Task: estimate the r2SCAN+rVV10 result for MgCr2Te4 [Fd-3m].
Answer: V/N 27.7 Å3/atom

Q: What does r2SCAN+U shifted to the HSE06 gap give for V2O3F3 [P1, no. 1]?
A: The long-wavelength refractive index is 2.08, the high-frequency dielectric constant is 4.31, the n(589 nm) is 2.21, the optical birefringence (λ → ∞) is 0.408, the birefringence at 589 nm is 0.492 and the ν_d is 8.5.